Computed values

MS0 gives Mg2BeZn2Te5 (I-4m2) (-0.8% uniaxial strain along [110]) a calculated lowest direct band-gap energy E_dir of 2.263 eV.
DD-PBE0 gives triclinic C₁₆H₄Cl₄N₄ (P1̄, no. 2) (under an applied pressure of 1 GPa) a calculated lowest direct band-gap energy E_dir of 2.887 eV.
hybrid DFT (HSE06) gives chalcopyrite-type CuN₂P (ε_[001] = -0.8%, uniaxial) a calculated lowest direct band-gap energy E_dir of 3.759 eV, a median photon energy hν for optical transitions of 10.16 eV, a strain energy of 0.433 meV per atom and an axial stress under uniaxial loading (tensile positive) of -1.648 GPa.
HSE06+D3 gives monoclinic C₅H₄O₃ (P2₁/c, no. 14) (under an applied pressure of 4 GPa) a calculated lowest direct band-gap energy E_dir of 4.439 eV and an orientationally averaged effective hole mass (harmonic average) of 3.627 m_e.
hybrid DFT (HSE06) gives KAgTlAlS4 (I-4) a calculated lowest direct band-gap energy E_dir of 2.584 eV and an orientationally averaged effective hole mass (harmonic average) of 1.265 m_e.
DFT (r2SCAN) predicts that triclinic BaGe₇P₁₀ (P1, no. 1) has a calculated lowest direct band-gap energy E_dir of 1.152 eV.
DFT-PBEsol predicts that monoclinic CdHgTe₄Zn₂ (Pm, no. 6) (-2.4% equibiaxial strain in (001)) has a calculated lowest direct band-gap energy E_dir of 0.410 eV.
MS2 predicts that orthorhombic HfS₈TiZr₂ (C222, no. 21) has a calculated lowest direct band-gap energy E_dir of 0.211 eV.